Computed values

Crystal  Symmetry  Case  Functional  Result
As1 Hf1 P1 Ti1  P6$_{3}$mc  neutral Ti$_{\mathrm{i}}$, 32-atom cell  HSE  density of states within about 0.4 eV of the Fermi energy 0.260 states/eV per atom
La4 P1 Pd1 S2  P2/m  -  BLYP  average volume per atom 28.6 Å3/atom
Al2 C2 Cr1 Ti3  P3m1  Sc$_{\mathrm{Ti}}$ (site 3 of 3), 1 in 12  HSEsol+SOC  density of states within about 0.4 eV of the Fermi energy 0.328 states/eV per atom
Cd4 Hg1 S3 Te2 (010)  Cm  6.5 Å film  GGA-PBEsol  valence band maximum below the vacuum level 5.49 eV